Simulation summary

Calculations on fluorite-type PtIn₂ (biaxial ε_∥ = +1%, (001) plane) with PBEsol yield a mass density of 10.81 g/cm^3, an average nearest-neighbor distance ⟨d_NN⟩ of 2.768 Å, a minimum distance from Pt to its nearest neighbors of 2.768 Å, a longest center-to-vertex distance in the Pt coordination polyhedron of 2.768 Å and a relative change in the (001) interplanar spacing of -1.172 %. Experimentally, unstrained PtIn2 (damiaoite, Fm-3m) has a density of 10.94 g/cm³.
Calculations on RhTa₃O₈ [No. 10] with PBE yield a mass density of 8.914 g/cm^3, an average nearest-neighbor distance ⟨d_NN⟩ of 1.977 Å, a lattice parameter a of 4.843 Å, a b-axis lattice constant of 3.065 Å, a c of 9.710 Å and a β angle of the conventional unit cell of 90.85 deg.